Within HSE06 on r2SCAN geometries, an In atom (neighbours O at 2.06, 2.11, 2.12, 2.22 and 2.51 Å; nearest metal Ga at 2.94 Å; 5.33 Å from the defect) at an O vacancy (charge +1; the missing O was bonded to 1 In, 1 Ga and 2 Zn; nearest metals Ga at 1.9 Å, Zn at 2.0 Å, In at 2.5 Å, Zn at 2.6 Å and Zn at 3.3 Å) in a-InGaZnO4 (remark: a learned potential made the glass; it may ionize in a larger cell; this form is never the stable one in HSE06) is found to have a net s spin on the atom (in its PAW sphere) of 0.005 electrons, a net p spin on the atom (in its PAW sphere) of 0.001 electrons and a net d spin on the atom (in its PAW sphere) of 0.000 electrons.
Within optB88-vdW//r2SCAN+rVV10, the reaction OH* + nPrCOOH → C4H7O2* + H2O (nPrCOOH = butanoic acid) on model SiOCH: methylated a-SiO2, 2.8 Si-CH3 nm⁻², 1.4 OH nm⁻² (cell footprint 1.45 nm²) (remark: not checked against measurements; one patch of a glass that a learned potential made; the slab may have a lower form) is found to have a reaction energy (from the separated reactants to the adsorbed products) of -0.61 eV, a reaction energy (from the separated reactants to the separated products) of -0.19 eV and a desorption energy of the gaseous product of 0.43 eV.
The reaction AcOH → C2H3O2* + H* (by C-H scission; AcOH = acetic acid) on bare Mo(110) (1.12 nm² cell) was studied in RPBE//r2SCAN+rVV10 (remark: r2SCAN+rVV10 missed its lab check on barriers), where its transition-state energy (relative to the separated reactants) equals 0.32 eV.
Cl hopping between interstitial positions in Ru (space group P6_3/mmc) (direction of lowest diffusivity, approximately isotropic) was studied in r2SCAN+rVV10 + harmonic transition-state theory on rescaled r2SCAN geometries and vibrations (remark: not checked against measurements; the small cell strains the interstitial, raising its energy; the small cell strains the saddle, raising its energy; most of the impurity would be trapped at vacancies, so a measured diffusivity would be lower), where its log10 of the diffusivity in m²/s (100 °C) equals -18.6, its log10 of the diffusivity in m²/s (400 °C) equals -13.2, its log10 of the diffusivity in m²/s (800 °C) equals -10.7, its activation energy of diffusion (Arrhenius slope at 400 °C) equals 0.89 eV and its log10 of the diffusion prefactor D0 in m²/s (400 °C) equals -6.5.
Within rev-vdW-DF2, a single Si adatom on Si(111), with one H on each top Si atom (remark: not checked against measurements; it has partly or wholly broken a bond of the surface) is found to have an adsorption energy from the free atom (negative if bound) of -2.456 eV.
Within harmonic transition-state theory on RPBE//rev-vdW-DF2, the reaction Mo((CH3)3CN)2(N(CH3)2)(NH)* → Mo((CH3)3CN)2(NH)* + N(CH3)2* on Mo/N-terminated β-Mo2N(001) (remark: the program warned about an electronic state) is found to have a log10 of the forward rate constant in s⁻¹ (200 °C) of 5.9, a log10 of the forward rate constant in s⁻¹ (300 °C) of 7.2, a log10 of the forward rate constant in s⁻¹ (400 °C) of 8.1 and a log10 of the backward rate constant in s⁻¹ (300 °C, per site at unit coverages) of 6.1.
H in an interstitial position neighboring F at the O position (H(i)–F(O)) in m-HfO2 (charge -1, spin 1/2, on the O site with 3 Hf at a mean 2.08 Å, about C1 symmetry, nucleus: Hf with 7 O at 2.05 to 2.22 Å, 4.08 Å from the atom with the most spin) was studied in r2SCAN on HSE06 geometries (remark: hardly checked against measurements for such a metal; this charge is never the stable one; the orbital term is left out, and may be large; the isotropic part lacks core polarization), where its isotropic ¹⁷⁷Hf hyperfine coupling a equals 18.1 MHz and its axial ¹⁷⁷Hf hyperfine coupling b (A∥ = a + 2b) equals -0.82 MHz.